{"compound": "the reaction CF3C(O)2CHC(CF3)O* → hfac* + O* on Rh(100)", "system": "hfac: hexafluoroacetylacetonate", "method": "r2SCAN+rVV10//rev-vdW-DF2", "remark": "the same calculation in rev-vdW-DF2 missed its lab check; the barrier may be too low, as DFT didn't follow the whole path", "activation energy from the adsorbed reactant [eV]": 0.52}
{"compound": "the reaction NH3* → NH2* + H* on Ir(211) precovered with 9.1 NH per nm²", "system": "1.09 nm² cell", "method": "RPBE//rev-vdW-DF2", "activation energy from the adsorbed reactant [eV]": 1.48, "transition-state level on the energy profile, with the gas-phase reactant as zero [eV]": 1.20, "difference in gas-referenced transition-state energy between the covered and clean surfaces (covered − clean) [eV]": 1.16}